Cs2CuF4 (I4/mmm): theory against experiment

Lattice constant a
- calculated, DFT (PBEsol): 4.268 Å
- calculated, DFT (r2SCAN): 4.321 Å
- calculated, DFT (PBE): 4.387 Å
- measured: 4.408 Å (K2NiF4 type)

Lattice constant c
- calculated, DFT (PBEsol): 14.18 Å
- calculated, DFT (r2SCAN): 14.14 Å
- calculated, DFT (PBE): 14.53 Å
- measured: 14.03 Å (K2NiF4 type)
- measured: 14.032 Å (K2NiF4 type, diffraction)